Calculated properties

(110) monoclinic Hf<sub>3</sub>Zr<sub>2</sub>N<sub>4</sub> surface (C2/m), 6.0 Å film by HSE06 hybrid DFT → computed band gap 0.00 eV
orthorhombic Fr<sub>2</sub>Sb<sub>2</sub>As (Fmmm) by HSE06 hybrid DFT → hole mass (harmonic mean over directions) 0.498 m_e, energy of mixing from Fr2Sb3 and Fr2As3 in the Fmmm structure 18.03 meV/atom